Simulation summary

binary-encounter-Bethe (BEB) theory on G0W0 levels//ωB97X-D3(BJ) run on gaseous RuH(CO)3, name: tricarbonylhydridoruthenium (remark: not checked against measurements) finished: electron-impact total ionization cross section (TICS) at 70 eV = 15.3 Å², electron-impact total ionization cross section (TICS) at 100 eV = 15.4 Å², electron-impact total ionization cross section (TICS) at 200 eV = 12.9 Å², electron-impact total ionization cross section (TICS) at 500 eV = 7.93 Å², electron-impact total ionization cross section (TICS) at 1000 eV = 4.90 Å²
binary-encounter-Bethe (BEB) theory on G0W0 levels//ωB97X-D3(BJ) run on gaseous TiCpBr2, name: dibromo(cyclopentadienyl)titanium (remark: not checked against measurements) finished: electron-impact total ionization cross section (TICS) at 70 eV = 23.9 Å², electron-impact total ionization cross section (TICS) at 100 eV = 22.8 Å², electron-impact total ionization cross section (TICS) at 200 eV = 17.7 Å², electron-impact total ionization cross section (TICS) at 500 eV = 10.2 Å², electron-impact total ionization cross section (TICS) at 1000 eV = 6.14 Å²
binary-encounter-Bethe (BEB) theory on G0W0 levels//ωB97X-D3(BJ) run on gaseous CuMe2, name: dimethylcopper (remark: not checked against measurements) finished: electron-impact total ionization cross section (TICS) at 70 eV = 9.84 Å², electron-impact total ionization cross section (TICS) at 100 eV = 10.0 Å², electron-impact total ionization cross section (TICS) at 200 eV = 8.76 Å², electron-impact total ionization cross section (TICS) at 500 eV = 5.74 Å², electron-impact total ionization cross section (TICS) at 1000 eV = 3.68 Å²
binary-encounter-Bethe (BEB) theory on Hartree-Fock orbitals with an ωB97M-V threshold run on gaseous Mn(OH)(hfac), name: (hexafluoroacetylacetonato)(hydroxo)manganese (remark: not checked against measurements) finished: electron-impact total ionization cross section (TICS) at 70 eV = 17.7 Å², electron-impact total ionization cross section (TICS) at 100 eV = 19.1 Å², electron-impact total ionization cross section (TICS) at 200 eV = 17.6 Å², electron-impact total ionization cross section (TICS) at 500 eV = 11.7 Å², electron-impact total ionization cross section (TICS) at 1000 eV = 7.45 Å²